Relaxed structures from a DFT study of HfCp(NMe2)3 adsorbed on chlorinated rutile TiO2(110), with 2.6 terminal Cl and 2.6 bridging Cl per nm²

They can include metastable forms and reference structures, such as a clean host or a free molecule. Learned potentials proposed many of the starting structures, and made any amorphous part.

A slab (C11Cl6H35HfN3O75Ti36), relaxed in r2SCAN+rVV10 with the first 54 atoms held:
167
Lattice="10.9719 0 0 3.3121 10.4601 0 0 0 35" pbc="T T F"
H 0.694 0.504 5
H 3.074 2.247 5
H 5.455 3.991 5
H 7.835 5.734 5
H 10.216 7.477 5
H 12.597 9.221 5
H 6.2 1.511 5.433
O 2.484 1.582 5.391
O 4.865 3.325 5.391
H 8.581 3.255 5.433
H 10.962 4.998 5.433
O 7.245 5.068 5.391
H 2.371 6.741 5.433
O 9.626 6.812 5.391
H 4.751 8.485 5.433
O 12.007 8.555 5.391
H 7.132 10.228 5.433
O 3.415 10.299 5.391
O 6.676 0.872 6.001
O 9.057 2.615 6.001
O 11.438 4.358 6.001
O 2.846 6.102 6.001
O 5.227 7.845 6.001
O 7.608 9.588 6.001
Ti 0 0 7.27
Ti 5.486 0 7.27
O 9.032 0.152 7.27
O 4.321 1.591 7.27
Ti 2.381 1.743 7.27
Ti 7.867 1.743 7.27
O 11.413 1.895 7.27
O 6.701 3.335 7.27
Ti 4.761 3.487 7.27
Ti 10.247 3.487 7.27
O 2.821 3.639 7.27
O 9.082 5.078 7.27
Ti 1.656 5.23 7.27
Ti 7.142 5.23 7.27
O 5.202 5.382 7.27
O 11.463 6.821 7.27
Ti 4.037 6.973 7.27
Ti 9.523 6.973 7.27
O 7.583 7.125 7.27
O 2.871 8.565 7.27
Ti 6.417 8.717 7.27
Ti 11.903 8.717 7.27
O 9.963 8.869 7.27
O 5.252 10.308 7.27
O 6.676 0.872 8.538
O 9.057 2.615 8.538
O 11.438 4.358 8.538
O 2.846 6.102 8.538
O 5.227 7.845 8.538
O 7.608 9.588 8.538
O 0.03 0.002 9.278
O 2.414 1.743 9.311
O 4.76 3.453 9.302
O 7.164 5.218 9.283
O 9.548 6.973 9.295
O 11.91 8.704 9.287
Ti 5.908 4.31 10.443
Ti 13.11 9.576 10.372
O 8.628 0.71 10.533
Ti 1.29 0.924 10.498
O 10.999 2.453 10.541
Ti 9.07 2.62 10.539
O 7.137 2.752 10.547
O 2.417 4.201 10.543
O 9.504 4.49 10.542
O 4.802 5.947 10.526
Ti 2.856 6.096 10.536
Ti 8.361 6.115 10.481
O 11.895 6.249 10.532
O 7.182 7.687 10.534
O 3.298 7.993 10.532
O 9.565 9.437 10.546
Ti 7.611 9.59 10.518
O 5.688 9.731 10.541
Ti 6.696 0.85 10.56
O 4.763 1.008 10.574
Ti 11.463 4.345 10.582
Ti 5.236 7.833 10.632
Ti 10.673 7.782 10.608
Ti 3.599 2.619 10.73
O 4.8 3.497 11.84
O 7.166 5.217 11.773
O 9.539 6.962 11.825
O 11.922 8.727 11.822
O 3.307 10.444 11.791
O 2.383 1.717 11.859
O 11.462 4.368 12.498
O 2.851 6.098 12.486
O 5.231 7.846 12.539
O 7.611 9.57 12.51
O 6.714 0.87 12.582
O 9.067 2.588 12.567
Ti 7.161 5.231 13.54
Ti 11.891 8.741 13.622
Ti 3.322 10.455 13.562
Ti 7.885 1.761 13.685
O 11.409 1.863 13.831
O 6.747 3.349 13.84
Ti 10.401 3.575 13.848
O 9.084 5.075 13.818
O 5.258 5.391 13.769
Ti 3.934 6.904 13.775
O 7.592 7.087 13.821
Ti 6.479 8.74 13.801
O 9.055 0.142 13.885
O 4.336 1.601 13.876
O 2.853 3.6 13.862
Ti 1.693 5.233 13.947
O 11.482 6.871 13.895
O 2.873 8.577 13.855
O 9.993 8.861 13.869
O 5.212 10.267 13.855
Ti 8.691 10.399 13.891
Ti 2.385 1.731 14.023
Ti 4.786 3.52 14.007
Ti 9.543 6.949 14.028
O 11.478 4.371 15.029
O 2.878 6.096 15.002
O 7.582 9.561 15.003
Cl 6.66 0.819 15.65
Cl 9.096 2.683 15.641
Cl 5.3 7.725 15.653
Cl 4.9 3.725 16.23
H 12.62 7.856 16.208
Cl 2.261 1.649 16.254
Cl 9.448 6.88 16.268
H 3.706 9.613 16.327
C 12.63 8.799 16.744
C 13.721 9.711 16.821
H 12.48 5.407 17.438
H 3.125 6.131 17.455
C 11.626 9.255 17.637
C 10.073 0.256 17.75
H 10.674 8.776 17.804
H 6.211 9.203 17.911
H 10.69 1.102 18.016
C 2.354 5.679 18.087
C 12.095 10.432 18.257
H 2.773 4.745 18.488
H 5.932 6.808 18.479
H 5.069 10.379 18.577
C 5.579 9.437 18.78
H 8.242 0.568 18.976
N 4.633 8.375 19.062
Hf 13.576 8.508 19.072
N 12.925 6.574 19.154
C 5.331 7.131 19.342
H 11.004 5.742 19.429
H 4.627 6.333 19.585
H 6.251 9.598 19.636
C 11.914 5.987 19.999
H 6.017 7.25 20.192
H 12.273 5.049 20.447
H 11.093 9.09 20.684
H 11.644 6.663 20.811
N 13.179 9.172 20.966
C 11.829 9.405 21.429
H 8.338 0.009 21.647
H 4.192 9.406 21.592
C 3.18 9.583 21.956
H 10.739 0.191 22.2
H 11.623 8.846 22.354
H 3.05 9.025 22.895

A slab (C11Cl6H35HfN3O75Ti36), relaxed in r2SCAN+rVV10 with the first 54 atoms held:
167
Lattice="10.9719 0 0 3.3121 10.4601 0 0 0 35" pbc="T T F"
H 0.694 0.504 5
H 3.074 2.247 5
H 5.455 3.991 5
H 7.835 5.734 5
H 10.216 7.477 5
H 12.597 9.221 5
H 6.2 1.511 5.433
O 2.484 1.582 5.391
O 4.865 3.325 5.391
H 8.581 3.255 5.433
H 10.962 4.998 5.433
O 7.245 5.068 5.391
H 2.371 6.741 5.433
O 9.626 6.812 5.391
H 4.751 8.485 5.433
O 12.007 8.555 5.391
H 7.132 10.228 5.433
O 3.415 10.299 5.391
O 6.676 0.872 6.001
O 9.057 2.615 6.001
O 11.438 4.358 6.001
O 2.846 6.102 6.001
O 5.227 7.845 6.001
O 7.608 9.588 6.001
Ti 0 0 7.27
Ti 5.486 0 7.27
O 9.032 0.152 7.27
O 4.321 1.591 7.27
Ti 2.381 1.743 7.27
Ti 7.867 1.743 7.27
O 11.413 1.895 7.27
O 6.701 3.335 7.27
Ti 4.761 3.487 7.27
Ti 10.247 3.487 7.27
O 2.821 3.639 7.27
O 9.082 5.078 7.27
Ti 1.656 5.23 7.27
Ti 7.142 5.23 7.27
O 5.202 5.382 7.27
O 11.463 6.821 7.27
Ti 4.037 6.973 7.27
Ti 9.523 6.973 7.27
O 7.583 7.125 7.27
O 2.871 8.565 7.27
Ti 6.417 8.717 7.27
Ti 11.903 8.717 7.27
O 9.963 8.869 7.27
O 5.252 10.308 7.27
O 6.676 0.872 8.538
O 9.057 2.615 8.538
O 11.438 4.358 8.538
O 2.846 6.102 8.538
O 5.227 7.845 8.538
O 7.608 9.588 8.538
O 0.031 0.004 9.28
O 2.416 1.745 9.314
O 4.758 3.454 9.305
O 7.163 5.219 9.285
O 9.546 6.973 9.297
O 11.907 8.703 9.288
Ti 5.908 4.311 10.442
Ti 13.11 9.578 10.369
O 8.629 0.71 10.533
Ti 1.291 0.924 10.497
O 11.001 2.454 10.542
Ti 9.071 2.616 10.535
O 7.137 2.752 10.546
O 2.417 4.203 10.549
O 9.504 4.492 10.543
O 4.8 5.947 10.53
Ti 2.854 6.099 10.537
Ti 8.36 6.111 10.482
O 11.895 6.25 10.533
O 7.18 7.687 10.537
O 3.296 7.993 10.53
O 9.564 9.437 10.547
Ti 7.609 9.588 10.512
O 5.687 9.732 10.541
Ti 6.691 0.853 10.555
O 4.763 1.009 10.574
Ti 11.461 4.346 10.579
Ti 5.234 7.832 10.634
Ti 10.67 7.786 10.603
Ti 3.597 2.621 10.728
O 4.801 3.495 11.842
O 7.164 5.217 11.773
O 9.539 6.963 11.827
O 11.928 8.724 11.819
O 3.308 10.44 11.79
O 2.381 1.719 11.861
O 11.461 4.373 12.503
O 2.849 6.105 12.498
O 5.219 7.85 12.544
O 7.605 9.573 12.507
O 6.714 0.872 12.579
O 9.071 2.59 12.566
Ti 7.157 5.234 13.54
Ti 11.892 8.743 13.614
Ti 3.321 10.457 13.559
Ti 7.885 1.763 13.68
O 11.407 1.867 13.824
O 6.753 3.348 13.826
Ti 10.396 3.585 13.846
O 9.079 5.079 13.824
O 5.255 5.39 13.778
Ti 3.932 6.903 13.791
O 7.582 7.091 13.801
Ti 6.475 8.744 13.797
O 9.056 0.142 13.882
O 4.331 1.599 13.87
O 2.856 3.606 13.866
O 11.477 6.874 13.904
O 2.87 8.581 13.875
O 9.993 8.867 13.851
O 5.21 10.273 13.862
Ti 8.686 10.403 13.883
Ti 2.375 1.74 14.017
Ti 4.789 3.512 13.992
Ti 1.69 5.239 13.958
Ti 9.534 6.963 14.005
O 11.473 4.375 15.035
O 2.872 6.098 15.022
O 7.583 9.562 14.998
Cl 6.667 0.807 15.644
Cl 9.103 2.669 15.643
Cl 5.306 7.729 15.662
Cl 4.96 3.666 16.215
Cl 9.388 6.935 16.247
H 12.427 7.887 16.201
Cl 2.246 1.679 16.253
H 3.61 9.505 16.354
C 12.503 8.804 16.775
C 13.647 9.64 16.877
H 2.858 4.991 17.402
H 11.532 5.44 17.693
C 11.547 9.275 17.711
C 10.073 0.17 17.853
H 10.566 8.856 17.873
H 5.177 10.061 17.943
H 10.751 0.959 18.143
H 6.335 8.777 18.299
C 3.088 5.394 18.394
H 4.088 5.829 18.351
C 12.09 10.405 18.367
C 11.735 5.843 18.695
C 5.536 9.398 18.727
N 2.105 6.381 18.789
H 10.981 6.607 18.904
H 8.28 0.535 19.121
H 3.109 4.546 19.095
Hf 13.429 8.37 19.063
N 4.468 8.587 19.26
H 11.587 5.024 19.416
H 5.993 10.017 19.514
H 5.738 7.006 19.868
C 4.97 7.676 20.279
H 4.168 7.05 20.686
N 12.797 8.723 20.997
H 5.416 8.226 21.12
H 11.454 7.123 21.179
H 14.024 10.419 21.151
C 11.754 8.028 21.709
C 13.236 9.904 21.705
H 10.86 8.658 21.849
H 9.098 0.156 21.866
H 12.091 7.728 22.713
H 13.638 9.648 22.697
